Simulation summary

r²SCAN run on oxygen as an interstitial impurity at the asymmetric 35.4° Σ27 boundary (1 -4 1)∥(-11 -4 5) of bcc molybdenum, site ranked 83 of 87 from the most stable by a learned potential, 0.79 solute atoms per nm² (remark: it moved off that site as it relaxed) finished: shortest O-Mo distance = 1.94 Å, Bader charge of the O solute = -1.27 e, Voronoi volume of the O solute = 10.9 Å³